GeS in P212121 by DFT (r2SCAN) => conduction-band polaron mass 0.43 m_0
bismuth sesquioxide in P2₁/c by DFT (r2SCAN) => conduction-band polaron mass 2.2 m_0, polaron-renormalised hole mass 5.2 m_0
ScGaS₃ in Pnma by DFT (r2SCAN) => conduction-band polaron mass 2.5 m_0, hole polaron coupling constant (Froehlich alpha) 1.81, hole-polaron binding energy E_b 80 meV, polaron-renormalised hole mass 1.9 m_0
AgBi2VO6 in R3 by DFT (r2SCAN) => conduction-band polaron mass 3.5 m_0, polaron-renormalised hole mass 3.7 m_0
BaPdO₂ in Cmcm by DFT (r2SCAN) => conduction-band polaron mass 6.1 m_0
TlLuSe₂ in R3̄m by r2SCAN+rVV10 and r2SCAN => conduction-band polaron mass 1.6 m_0
ZrFeIrAl in F4̄3m by DFT (r2SCAN) => conduction-band polaron mass 0.53 m_0
BaSrPdO₃ in Imm2 by DFT (r2SCAN) => conduction-band polaron mass 1.2 m_0
Ba₂Bi₂O₂Se₃ in C2/m by r2SCAN+rVV10 and r2SCAN => conduction-band polaron mass 0.77 m_0
NaGeNbO₅ in P2₁/c by DFT (r2SCAN) => conduction-band polaron mass 3.3 m_0
MgB2C2 in Cmce by DFT (r2SCAN) => conduction-band polaron mass 0.63 m_0
chalcopyrite zinc tin nitride by DFT (r2SCAN) => conduction-band polaron mass 0.069 m_0
Ca₃Ti₂O₇ in Cmc2₁ by DFT (r2SCAN) => conduction-band polaron mass 2.4 m_0
shcherbinaite (divanadium pentoxide) by r2SCAN+rVV10 and r2SCAN => conduction-band polaron mass 6.1 m_0, polaron-renormalised hole mass 6.8 m_0
Sr3Ca5Te8 in R-3m by r2SCAN+rVV10 and r2SCAN => conduction-band polaron mass 0.52 m_0
Sr2LaNbO6 in P21/c by DFT (r2SCAN) => conduction-band polaron mass 2.1 m_0